DFT results

Calculations on ZnPtO3 [Cmmm] with r2SCAN yield a computed E_gap of 0.51 eV.

Calculations on Ca3Zn3Cd [Imm2] with HSE06 yield a computed E_gap of 0.00 eV.

Calculations on Mg4ZrAg5 [P4/mmm] (-1% (110) biaxial strain) with vdW-DF3-opt1 yield a computed E_gap of 0.00 eV.

With MS0, we obtain for Si2N2O [Cmc21] a computed E_gap of 5.71 eV.